{"compound": "Cd5Sn3", "space_group": "P4/mmm", "method": "optB88-vdW", "cell volume per atom [Å^3/atom]": 25.9}
{"compound": "Ru₂TaVO₈", "space_group": "Imm2", "method": "PBEsol", "cell volume per atom [Å^3/atom]": 10.4}